crystal, system, theory, remark, "core-level O 1s binding energy (from the vacuum level of the adsorbate-free surface, calibrated to one measured line) [eV]", core-level O 1s binding-energy shift (relative to the substrate's own line) [eV]
"hydroxylated α-cristobalite SiO₂(101) (single silanols, 4.9 OH/nm²)", "O atom (in Cl2HMoOS; bonded to Mo) of the adsorbed product of the step O-MoOCl3* + H2S → O-MoOCl2(SH)* + HCl (earlier: MoOCl4 binds at O-H and loses Cl as HCl), coverage 0.61 × 10¹⁴ cm⁻²", HSE06 ΔSCF on r2SCAN+rVV10 geometries, "its lab check passed, but had no case like this; the product may have lower forms", 538.05, 0.10